formula; space group; case; method; result; measured
triclinic CsSiS3; P-1; uniaxially strained by +1.5% along [100], zero transverse strain; HSE06; calculated minimum direct band gap 3.556 eV; -
orthorhombic SrZrO3 (strontium zirconium oxide); Pnma; -; r2SCAN; "lattice parameter a 5.839 Å; lattice constant b 8.209 Å; c-axis length 5.794 Å; D_calc 5.425 g/cm^3; mean nearest-neighbour distance 2.184 Å; average distance between Zr and its 6 nearest neighbours 2.101 Å"; a = 4.088 Å (on the paper's own axes), density 5.45 g/cm³